Task: estimate the r2SCAN result for Cu6Zn8Al in R-3.
Answer: nearest neighbours (Cu–Zn) 2.44 Å and nearest neighbours (Cu–Al) 2.45 Å

Task: estimate the r²SCAN+rVV10 result for GdAg₃Cl₆ in C2.
Answer: nearest neighbours (Gd–Cl) 2.68 Å and nearest neighbours (Ag–Cl) 2.70 Å